DFT results

Q: What does TASK on r2SCAN geometries give for Ta-doped MgZnO2 (Pmc2₁), 6.25% Ta_Zn, 1.3×10²¹ cm⁻³ (ordered alloy, periodic array of neutral dopants, at the undoped r2SCAN lattice, site symmetry m, no spin-orbit coupling) (remark: not checked against measurements; another form is close in energy, and other methods may prefer it; dopant states pin the Fermi level, so the carrier count is an estimate)?
A: The mean energy of the third-lowest Ta d level in the conduction band (above the valence band edge) is 6.02 eV, the bottom of the third-lowest Ta d level in the conduction band (above the valence band edge) is 5.82 eV, the top of the third-lowest Ta d level in the conduction band (above the valence band edge) is 6.24 eV, the filling of the third-lowest Ta d level in the conduction band is 0.0 % and the share on Ta of the third-lowest Ta d level in the conduction band is 58 %.